{"formula": "free-standing HfO₂ slab (parent phase: polar orthorhombic Pca21, orientation: (101), cation layers: 8)", "case": "polar c axis, 3 O adsorbed as peroxide per 36 Å² cell on each surface", "xc": "one-shot HSE06 on r²SCAN+rVV10 orbitals and geometries", "remark": "not checked against measurements", "E(parent bulk) − E(monoclinic P21/c bulk) [meV per cation]": 71.9}
{"formula": "Ni3Si", "sg": "Pm-3m", "case": "B trapped at a vacancy of Si", "xc": "r²SCAN+rVV10 on rescaled r²SCAN geometries", "remark": "not checked against measurements", "common logarithm of the vacancy content per matrix atom that puts half of the B in B–vacancy complexes at 100 °C": -35.4, "common logarithm of the vacancy content per matrix atom that puts half of the B in B–vacancy complexes at 400 °C": -20.9, "common logarithm of the vacancy content per matrix atom that puts half of the B in B–vacancy complexes at 800 °C": -14.2}
{"formula": "α-quartz SiO2", "sg": "P3221", "case": "Cu on Si's site, charge 0, spin 3/2, about C2 symmetry", "xc": "PBEsol on HSE06 geometries", "net unpaired spin on all copper atoms combined [electrons]": 1.08, "net unpaired spin on all oxygen atoms combined [electrons]": 1.88, "net unpaired spin on all silicon atoms combined [electrons]": 0.04}
{"formula": "a (111) superlattice of perovskite SrTiO3 and CaZrO3", "case": "1 and 1 cation planes in turn, stress-free, space group Pc", "xc": "r²SCAN+rVV10", "remark": "not checked against measurements", "mean Ti–X distance (X = bonded atom) [Å]": 1.966, "length of the shortest bond to any titanium atom [Å]": 1.949, "Ti-site ECoN": 6, "maximum deviation of titanium from its ideal crystallographic position [Å]": 0.02, "maximum deviation of oxygen from its ideal crystallographic position [Å]": 0.52}
{"formula": "SiO₂ on the (0001) and (000-1) surfaces of 4H-SiC", "case": "C atom (bonded to 1 H at 1.08 Å and 3 Si at 1.86 to 1.87 Å; bonded to the added H; 3.9 Å into the 4H-SiC from the interface at the Si face (0001) of 4H-SiC) at a Si vacancy with added 4 H (charge 0; 3.2 Å into the 4H-SiC from the interface at the Si face (0001) of 4H-SiC) in a stack", "xc": "HSE06 ΔSCF", "remark": "atoms' shifts narrowly missed their lab check; one small model of the interface", "ΔEB(C 1s) relative to the mean EB inside the 4H-SiC without the defect [eV]": -0.01}
{"formula": "cubic Al", "sg": "Fm-3m, #225", "case": "cleavage along a (111) plane doped with Y at Al sites, Y at the cleaved surface after relaxation, Y areal density 3.63 nm⁻², i.e. 1 per 4 in-plane primitive cells, uncharged cell, interlayer spacing 2.30 Å at the cut", "xc": "DFT (r2SCAN)", "work function φ (of the face with Y) [eV]": 2.78}
{"formula": "the aqueous cleavage of the Si-F bond of Si(OSiH3)3-F (a cluster model of fluorinated SiO2) by water (helped by NH3)", "case": "3 further explicit waters, etchant at 1 mol/L, associative path", "xc": "ωB97M-V/SMD//B3LYP-D4", "remark": "this method missed its lab check", "electronic energy of the post-reactive complex measured from the reactants at infinite separation [kJ mol⁻¹]": -70.0}
{"formula": "isolated neutral Co–Hg atom pair", "case": "lowest-lying electronic state obtained", "xc": "scalar-relativistic r²SCAN", "energy spacing of the two most stable electronic configurations identified at an interatomic distance of 0.35 Å [eV]": 0.06, "energy spacing of the two most stable electronic configurations identified at an interatomic distance of 0.4 Å [eV]": 0.34, "energy spacing of the two most stable electronic configurations identified at an interatomic distance of 1 Å [eV]": 0.39, "energy spacing of the two most stable electronic configurations identified at an interatomic distance of 1.1 Å [eV]": 0.14, "energy spacing of the two most stable electronic configurations identified at an interatomic distance of 1.2 Å [eV]": 0.09, "energy spacing of the two most stable electronic configurations identified at an interatomic distance of 1.3 Å [eV]": 0.09}